Simulation summary

Compound	Symmetry	System	Method	Remark	Result
ScNbIr6B	F-43m	Sn substituting for Nb, 1 in 4	LDA	-	mean density of states in a window of roughly ±0.4 eV centred on E_F 0.389 states/eV per atom
Mg2Y4GeSb3	Amm2	-	GGA-PBEsol	-	mean density of states in a window of roughly ±0.4 eV centred on E_F 0.372 states/eV per atom; mixing energy relative to MgY2Ge2 and MgY2Sb2 in the P4/mbm structure 37.89 meV atom⁻¹
Fe2Co3Ni3	Fmmm	Al substituting for Ni (next to 6 Co, 4 Fe and 2 Ni), 16.7% Al	r²SCAN	-	mean density of states in a window of roughly ±0.4 eV centred on E_F 0.672 states/eV per atom; spin polarisation near the Fermi level -56.19 %; M_tot per cell 23.99 μB; maximum local spin moment 2.916 μB
HfNbTi2O8	P1, no. 1	neutral Ti vacancy defect (Vac_Ti) (site 2 of 2), 36-atom host supercell	r²SCAN	doubtful	mean density of states in a window of roughly ±0.4 eV centred on E_F 0.181 states/eV per atom
Nb4WCN4	P3m1, no. 156	-	r²SCAN	-	mean density of states in a window of roughly ±0.4 eV centred on E_F 0.204 states/eV per atom
PtSSe	P3m1	neutral Pt vacancy (site 3 of 4), 36-atom cell	rev-vdW-DF2	-	mean density of states in a window of roughly ±0.4 eV centred on E_F 0.303 states/eV per atom
Ti2CN	R-3m, no. 166	O-for-C substitution (O_C), substituted fraction x = 1/7	vdW-DF-C09	-	mean density of states in a window of roughly ±0.4 eV centred on E_F 0.312 states/eV per atom
Pt4GeSi3	P2_1/m, no. 11	-	TPSS	-	mean density of states in a window of roughly ±0.4 eV centred on E_F 0.263 states/eV per atom
Ru9Rh	P-6m2, no. 187	-	LDA	-	mean density of states in a window of roughly ±0.4 eV centred on E_F 0.823 states/eV per atom
Au2Ag7Sn3	Amm2	-	r²SCAN	-	mean density of states in a window of roughly ±0.4 eV centred on E_F 0.270 states/eV per atom
LiTi3S6	P-3m1, no. 164	-	r²SCAN+rVV10	doubtful	mean density of states in a window of roughly ±0.4 eV centred on E_F 0.332 states/eV per atom
MgRh6P4	P-6m2, no. 187	-	SCAN	-	mean density of states in a window of roughly ±0.4 eV centred on E_F 0.406 states/eV per atom
TaWS4	P1, no. 1	-	revPBE	-	mean density of states in a window of roughly ±0.4 eV centred on E_F 0.396 states/eV per atom
Ba3N	P6_3/mcm, no. 193	Hf-for-Ba substitution (Hf_Ba), substituted fraction x = 1/18	vdW-DF-C09	-	mean density of states in a window of roughly ±0.4 eV centred on E_F 0.730 states/eV per atom
cubic V3Si	-	neutral Si vacancy defect (Va_Si), 32-atom host supercell	r²SCAN	-	mean density of states in a window of roughly ±0.4 eV centred on E_F 1.162 states/eV per atom
FeS	P4/nmm	-	vdW-DF-cx	-	mean density of states in a window of roughly ±0.4 eV centred on E_F 0.595 states/eV per atom